First-principles data

When HfCoPdIn (P42/mmc) is calculated with PBEsol (remark: doubtful), the DOS within ~0.4 eV of E_F is 0.661 states/eV per atom, the DOS spin polarization near E_F is -7.52 %, the maximum local spin moment is 0.725 Bohr magnetons and the ΔE relative to the F-43m configuration is -13.03 meV atom⁻¹.
When FeCo2Ga3 (P4/mmm) is calculated with LDA, the calculated VBM–CBM gap is 0.00 eV.
We ran r²SCAN on tetragonal Hf3Mn2Ag (P4/mmm) (at 5 GPa) and found that its reflectance at 589 nm is 49.43 %, its refractive index at 589 nm is 3.829, its extinction coefficient at 589 nm is 2.640, its refractive index at 193 nm is 1.699 and its extinction coefficient at 193 nm is 2.509.
We ran r²SCAN on orthorhombic WSn2 (Fddd) and found that its bulk modulus B_0 is 136 GPa.